Simulation summary

Q: What does LDA give for ordered Ca2CdAs0.5P0.5Sb (Cm)?
A: The ΔHf is -0.9 eV per atom.

Q: What does rVV10 give for Mg3RhAg2 (P4/mmm) (remark: doubtful: it includes the strain energy of another functional's geometry)?
A: The ΔHf is -0.3 eV per atom.

Task: estimate the BLYP result for CaCrMoO6 (Cm) (remark: doubtful: it includes the strain energy of another functional's geometry).
Answer: ΔHf -2.4 eV per atom

Task: estimate the GGA-PBEsol result for ordered In0.5Ga0.5AlBP3 (P1).
Answer: ΔHf -0.3 eV per atom

Q: What does N12 give for YZrTiNi9 (R3m)?
A: The ΔHf is -0.4 eV per atom.

Task: estimate the LDA result for MgZr2N (R3m) (remark: doubtful: it includes the strain energy of another functional's geometry).
Answer: ΔHf -1.1 eV per atom

Task: estimate the HSE result for Sc3Pt2 (P-3m1) (remark: doubtful: it includes the strain energy of another functional's geometry).
Answer: ΔHf -1.2 eV per atom

Q: What does r²SCAN+D4+SOC give for Rb3K2CuAsP (R3m)?
A: The ΔHf is -0.4 eV per atom.

Task: estimate the PET-OMat-S (machine-learned potential) result for TaW2Mo (Immm).
Answer: ΔHf -0.1 eV per atom

Q: What does r²SCAN give for Mg4Co (C2/c) (remark: doubtful: it includes the strain energy of another functional's geometry)?
A: The ΔHf is 0.1 eV per atom.

Task: estimate the r²SCAN result for Ta2Mn3Si (P63/mmc) (remark: doubtful).
Answer: ΔHf -0.4 eV per atom

Task: estimate the GGA-PBEsol result for Ga8N (I4/mmm).
Answer: ΔHf 0.1 eV per atom

Task: estimate the GGA-PBEsol result for In2STe2 (Imm2).
Answer: ΔHf -0.3 eV per atom

Task: estimate the RPA@r²SCAN result for Ca2PdPtO6 (P312).
Answer: ΔHf -1.6 eV per atom

Q: What does MACE-MPA-0 (machine-learned potential) give for YCuO3 (Pbcm)?
A: The ΔHf is -2.2 eV per atom.

Task: estimate the SevenNet-l3i5 (machine-learned potential) result for MgRuNiAl (F-43m).
Answer: ΔHf -0.4 eV per atom